Calculated properties

NbPd2 in I4/mmm, (100) surface, 6.7 Å thin film by PBEsol → density of states within about 0.2 eV of the Fermi level 1.251 states/eV per atom